r2SCAN meta-GGA gives NaIn2LaP2 [P-3m1] (on the lattice of NaLi2LaP2) a mean density of states in a window of roughly ±0.2 eV centred on EF of 0.353 states/eV per atom.